{"compound": "amorphous phase of InGaZnO4 (3 K/ps quench)", "system": "O atom (bonded to 1 In, 1 Ga and 2 Zn at 1.81 to 2.19 Å), defect-free, quenched sample 8", "method": "r2SCAN", "remark": "such values missed their lab check; a learned potential made the glass; the sign means little, as η is near 1", "oxygen-17 quadrupolar coupling C_Q [MHz]": 2.66, "electric field gradient asymmetry parameter": 0.99}
{"compound": "amorphous InGaZnO_x (In/Ga/Zn molar ratio 2/1/1)", "system": "O atom (bonded to 2 Ga and 2 Zn; 3.39 Å from the defect) at interstitial H (charge -1; as a hydroxyl; nearest metals Ga at 2.4 Å, Ga at 2.7 Å, In at 2.7 Å, Ga at 2.8 Å and Ga at 3.1 Å)", "method": "HSE06 on r2SCAN geometries", "remark": "such values missed their lab check; a learned potential made the glass; the structure isn't a minimum in HSE06; it may ionize in a larger cell; metals trap two of the electrons, and in HSE06 such forms are almost never as stable as charge +1; the sign means little, as η is near 1", "oxygen-17 quadrupolar coupling C_Q [MHz]": 2.42}
{"compound": "amorphous InGaZnO_x (In/Ga/Zn molar ratio 5/1/6)", "system": "O atom (bonded to 2 In and 1 Zn at 1.93 to 2.25 Å), defect-free, quenched sample 4", "method": "LAK on r2SCAN geometries", "remark": "such values missed their lab check; a learned potential made the glass; the sign means little, as η is near 1", "oxygen-17 quadrupolar coupling C_Q [MHz]": 3.76}
{"compound": "amorphous indium gallium oxide with an atomic In:Ga ratio of 3:1", "system": "O atom (bonded to 2 In and 1 Ga; 3.63 Å from the defect) at interstitial H (charge +1; as a hydroxyl; nearest metals In at 2.5 Å, In at 2.7 Å, In at 2.7 Å, Ga at 2.8 Å and Ga at 2.9 Å)", "method": "LAK on r2SCAN geometries", "remark": "such values missed their lab check; a learned potential made the glass; includes a lasting rearrangement of the glass", "oxygen-17 quadrupolar coupling C_Q [MHz]": 4.31}
{"compound": "amorphous In-Ga-Zn oxide (In:Ga:Zn = 10:1:1)", "system": "O atom (bonded to 2 In and 1 Zn at 1.94 to 2.14 Å), defect-free, quenched sample 4", "method": "HSE06 on r2SCAN geometries", "remark": "such values missed their lab check; a learned potential made the glass", "oxygen-17 quadrupolar coupling C_Q [MHz]": 4.37}
{"compound": "amorphous gallium zinc oxide with an atomic Ga:Zn ratio of 1:5", "system": "O atom (bonded to 1 Ga and 2 Zn; 3.74 Å from the defect) at an O vacancy holding one H (charge +1; as H on metal; the missing O was bonded to 1 Ga and 3 Zn; nearest metals Zn at 1.5 Å, Zn at 2.1 Å, Zn at 2.1 Å, Ga at 2.4 Å and Zn at 3.4 Å)", "method": "HSE06 on r2SCAN geometries", "remark": "such values missed their lab check; a learned potential made the glass", "oxygen-17 quadrupolar coupling C_Q [MHz]": 5.50}
{"compound": "amorphous InGaZnO_x (In/Ga/Zn molar ratio 2/1/3)", "system": "O atom (bonded to 2 In and 1 Ga; 2.50 Å from the defect) at an O vacancy (charge 0; the missing O was bonded to 1 In, 1 Ga and 2 Zn; nearest metals Ga at 1.7 Å, In at 1.9 Å, Zn at 2.0 Å, Zn at 2.6 Å and Ga at 2.8 Å)", "method": "LAK on r2SCAN geometries", "remark": "such values missed their lab check; a learned potential made the glass; it may ionize in a larger cell", "oxygen-17 quadrupolar coupling C_Q [MHz]": -5.38}
{"compound": "amorphous InGaZnO_x (In/Ga/Zn molar ratio 1/3/6)", "system": "O atom (bonded to 1 In and 3 Zn; 3.41 Å from the defect) at an O vacancy holding one H (charge +1; as H on metal; the missing O was bonded to 2 Ga and 2 Zn; nearest metals Ga at 1.9 Å, Zn at 2.1 Å, Zn at 2.5 Å, Ga at 3.0 Å and Zn at 3.1 Å)", "method": "HSE06 on r2SCAN geometries", "remark": "such values missed their lab check; a learned potential made the glass; the sign means little, as η is near 1", "oxygen-17 quadrupolar coupling C_Q [MHz]": 2.75}
{"compound": "amorphous In2O3", "system": "O atom (bonded to 3 In at 2.04 to 2.09 Å), defect-free, quenched sample 2", "method": "LAK on r2SCAN geometries", "remark": "such values missed their lab check; a learned potential made the glass", "oxygen-17 quadrupolar coupling C_Q [MHz]": 4.83}
{"compound": "amorphous indium zinc oxide with an atomic In:Zn ratio of 1:3", "system": "O atom (bonded to 3 In and 2 Zn at 2.04 to 2.56 Å), defect-free, quenched sample 4", "method": "HSE06 on r2SCAN geometries", "remark": "such values missed their lab check; a learned potential made the glass", "oxygen-17 quadrupolar coupling C_Q [MHz]": 1.13}
{"compound": "amorphous indium zinc oxide with an atomic In:Zn ratio of 1:5", "system": "O atom (bonded to 2 In and 2 Zn at 1.96 to 2.18 Å), defect-free, quenched sample 1", "method": "LAK on r2SCAN geometries", "remark": "such values missed their lab check; a learned potential made the glass", "oxygen-17 quadrupolar coupling C_Q [MHz]": 1.48}
{"compound": "amorphous InGaZnO_x (In/Ga/Zn molar ratio 1/1/2)", "system": "O atom (bonded to 2 Ga and 1 Zn; 2.60 Å from the defect) at an O vacancy holding one H (charge +1; as H on metal; the missing O was bonded to 2 Ga and 1 Zn; nearest metals Ga at 1.8 Å, Ga at 2.1 Å, Ga at 3.2 Å, Zn at 3.4 Å and Zn at 3.4 Å)", "method": "r2SCAN", "remark": "such values missed their lab check; a learned potential made the glass; includes a lasting rearrangement of the glass", "oxygen-17 quadrupolar coupling C_Q [MHz]": 5.14, "electric field gradient asymmetry parameter": 0.58}